[r2SCAN] Ni3S2 (trinickel disulphide) (R32), (0001)-oriented surface, 4.7 Å film: mean distance to the closest neighbouring atom = 2.175 Å, height difference between the highest and lowest nuclei in the film = 3.842 Å, minimum interatomic distance = 2.168 Å
[r2SCAN] BaPtGa3 (I4mm), (100) surface, 6.7 Å film: mean distance to the closest neighbouring atom = 2.716 Å, height difference between the highest and lowest nuclei in the film = 4.787 Å, minimum interatomic distance = 2.499 Å
[r2SCAN] Mn2ZrGe2 (I4/mmm), (100) surface, 3.8 Å film: mean distance to the closest neighbouring atom = 2.551 Å, height difference between the highest and lowest nuclei in the film = 2.876 Å, minimum interatomic distance = 2.493 Å
[r2SCAN] AuO (C2/c), (001)-oriented surface, 7.7 Å film: mean distance to the closest neighbouring atom = 1.985 Å, height difference between the highest and lowest nuclei in the film = 6.433 Å, minimum interatomic distance = 1.957 Å
[r2SCAN] Heusler NbNi2Ga, (110)-oriented surface, 6.3 Å film: mean distance to the closest neighbouring atom = 2.500 Å, height difference between the highest and lowest nuclei in the film = 4.216 Å, minimum interatomic distance = 2.468 Å
[PBEsol] Mn4AlSnC2 (P-6m2), (11-20)-oriented surface, 5.9 Å film (remark: not the ground state): mean distance to the closest neighbouring atom = 2.077 Å, height difference between the highest and lowest nuclei in the film = 5.308 Å, minimum interatomic distance = 1.861 Å
[HSE06] BaIn2Te4 (I422), (100) surface, 4.2 Å film: mean distance to the closest neighbouring atom = 2.916 Å, height difference between the highest and lowest nuclei in the film = 2.908 Å, minimum interatomic distance = 2.807 Å
[r2SCAN] CaScPt2Ga2 (P-3m1), (11-20)-oriented surface, 8.7 Å film: mean distance to the closest neighbouring atom = 2.632 Å, height difference between the highest and lowest nuclei in the film = 6.809 Å, minimum interatomic distance = 2.463 Å
[r2SCAN] Rb2LaOsO6 (Fm-3m), (110)-oriented surface, 9.0 Å film: mean distance to the closest neighbouring atom = 2.110 Å, height difference between the highest and lowest nuclei in the film = 8.479 Å, minimum interatomic distance = 1.764 Å
[r2SCAN] BaPdGe2 (R-3m), (11-20) surface, 6.4 Å film: mean distance to the closest neighbouring atom = 2.735 Å, height difference between the highest and lowest nuclei in the film = 4.841 Å, minimum interatomic distance = 2.476 Å
[HSE06] Ba5Bi2O2 (C2/m), (001)-oriented surface, 15.5 Å film: mean distance to the closest neighbouring atom = 2.737 Å, height difference between the highest and lowest nuclei in the film = 14.50 Å, minimum interatomic distance = 2.431 Å
[r2SCAN] CaScCu2Ge2 (P-3m1), (11-20)-oriented surface, 6.3 Å film: mean distance to the closest neighbouring atom = 2.564 Å, height difference between the highest and lowest nuclei in the film = 4.597 Å, minimum interatomic distance = 2.413 Å
[r2SCAN] Al2GaPAs2 (Imm2), (010)-oriented surface, 17.8 Å film: mean distance to the closest neighbouring atom = 2.392 Å, height difference between the highest and lowest nuclei in the film = 16.32 Å, minimum interatomic distance = 2.337 Å
[r2SCAN] Ba3Zn2P4 (C2/m), (010)-oriented surface, 4.3 Å film: mean distance to the closest neighbouring atom = 2.540 Å, height difference between the highest and lowest nuclei in the film = 2.734 Å, minimum interatomic distance = 2.144 Å
[r2SCAN] WAg (Cmme), (001)-oriented surface, 9.3 Å film: mean distance to the closest neighbouring atom = 2.697 Å, height difference between the highest and lowest nuclei in the film = 6.939 Å, minimum interatomic distance = 2.658 Å
[r2SCAN] Cu2InAlS4 (I-42m), (100)-oriented surface, 10.8 Å film: mean distance to the closest neighbouring atom = 2.289 Å, height difference between the highest and lowest nuclei in the film = 10.46 Å, minimum interatomic distance = 2.190 Å
[PBEsol] YCo4Sn6 (I-42m), (001) surface, 13.9 Å film: mean distance to the closest neighbouring atom = 2.560 Å, height difference between the highest and lowest nuclei in the film = 13.53 Å, minimum interatomic distance = 2.433 Å
[r2SCAN] V2Ir3Al (P4/mmm), (110)-oriented surface, 7.9 Å film: mean distance to the closest neighbouring atom = 2.539 Å, height difference between the highest and lowest nuclei in the film = 6.529 Å, minimum interatomic distance = 2.471 Å
[PBEsol] SrPd2Sb2, (100) slab, about 14 Å thick, with Pt for the outermost Pd: mean distance to the closest neighbouring atom = 2.749 Å, separation of the outermost nuclei along the surface normal = 12.08 Å, nearest-neighbour distance from a substitution site to the rest of the slab = 2.588 Å
[PBEsol] CoPd4Al5 (P4/mmm), (110)-oriented surface, 6.3 Å film: mean distance to the closest neighbouring atom = 2.540 Å, height difference between the highest and lowest nuclei in the film = 4.353 Å, minimum interatomic distance = 2.362 Å
[r2SCAN] SrHfPt (P4/nmm), (100)-oriented surface, 9.3 Å film: mean distance to the closest neighbouring atom = 2.813 Å, height difference between the highest and lowest nuclei in the film = 7.273 Å, minimum interatomic distance = 2.531 Å
[r2SCAN] Ni8Cu (I4/mmm), (110)-oriented surface, 15.6 Å film: mean distance to the closest neighbouring atom = 2.427 Å, height difference between the highest and lowest nuclei in the film = 13.88 Å, minimum interatomic distance = 2.403 Å
[r2SCAN] RuPd5GeSi2 (Amm2), (110)-oriented surface, 5.2 Å film: mean distance to the closest neighbouring atom = 2.354 Å, height difference between the highest and lowest nuclei in the film = 4.365 Å, minimum interatomic distance = 2.272 Å
[r2SCAN] CaPdBi (F-43m), (110)-oriented surface, 7.1 Å film: mean distance to the closest neighbouring atom = 2.818 Å, height difference between the highest and lowest nuclei in the film = 4.829 Å, minimum interatomic distance = 2.751 Å